Simulation summary

Formula; Space group; System; Theory; Result; measured
ScAl5N5; P3m1; -; DFT (r2SCAN); atomic volume 11.4 Å^3/atom; -
Hf2Si; I4/mcm; -; DFT (r2SCAN); enthalpy of formation -0.79 eV per atom; formation enthalpy = -188.3 kJ/mol
SrMn2O3; Cmc21; -; r²SCAN+U; "maximum atomic magnetic moment μ_max 3.96 μ_B; μ_0M_s 0.00 T; ferromagnetic stabilization energy relative to the lowest competing magnetic order -90 meV per magnetic atom"; -
cubic perovskite CaCoH3; -; -; DFT (r2SCAN); atomic volume 8.9 Å^3/atom; -
AgZn2AlTe4; I-42m, no. 121; -; r²SCAN+rVV10; net magnetization 0.00 Bohr magnetons per atom; -
Li2WN2; P63/mmc, no. 194; temperature: 300; Boltzmann equation in PET-MAD, on a structure that the potential relaxed and DFT didn't; "wave-like tunneling fraction of κ_L at 300 K from the Boltzmann transport equation with a machine learning potential 0.23 %; 4-phonon scattering normalised by total scattering for heat-transporting modes at 300 K (phonon Boltzmann equation, MLFF) 2.1 %; phonon mean free path at 50% cumulative lattice thermal conductivity at 300 K (BTE, machine-learning potential) 127.9 nm; lattice thermal conductivity κ_a at 300 K (Boltzmann transport, ML potential) 88.07 W m⁻¹ K⁻¹; lattice contribution to the thermal conductivity along b at 300 K (Boltzmann transport, ML interatomic potential) 88.07 W m⁻¹ K⁻¹; phonon thermal conductivity along the c axis at 300 K from the BTE with an ML potential 13.21 W m⁻¹ K⁻¹"; -
LiPt2; R-3m, no. 166; -; rev-vdW-DF2; net magnetization 0.00 Bohr magnetons per atom; -
MgO; Fm-3m; -; r²SCAN+rVV10; "mass density 3.62 g/cm³; formation energy ΔE_cp relative to the most competing phases -1578 meV/atom; cohesion energy 5.36 eV per atom"; density = 3.58 g/cm³ (periclase, 298 K), cohesive energy = 5.165 eV per atom (rocksalt (B1))
InMoTe2Br; Pca21, no. 29; -; r²SCAN+rVV10; "mass density 6.30 g/cm³; formation energy ΔE_cp relative to the most competing phases 64 meV/atom; cohesion energy 3.49 eV per atom"; -
Gd3NbO7; Ama2, no. 40; -; DFT (r2SCAN); enthalpy of formation -3.56 eV per atom; -
CrFeNi2B4; Pmm2, no. 25; (1 1 1) facet; DFT (r2SCAN); surface energy γ 2.18 J m⁻²; -
Sc2V11Ni3; P4/mmm, no. 123; -; DFT (r2SCAN); "mass density 6.20 g/cm³; cohesion energy 4.72 eV per atom; N(E_F) 1.092 per eV per atom"; -
LaTa7O19; P-6c2, no. 188; no spin; DFT (r2SCAN); "shear modulus 36.1 GPa; modulus of elasticity 102 GPa"; -
V3B4; P42/nmc; -; DFT (r2SCAN); net magnetization 0.00 Bohr magnetons per atom; -
Zn4Ga2As3I5; Pmm2; -; r²SCAN, without spin-orbit coupling, at 300 K; "DOS effective mass of electrons m_de 0.16 mₑ; density of states effective mass of holes m_dh 0.72 mₑ"; -
Be6SiO8; P-42m, no. 111; temperature: 300; DFT (r2SCAN); c-axis lattice thermal conductivity at 300 K from the Boltzmann transport equation with r2SCAN 107.69 W m⁻¹ K⁻¹; -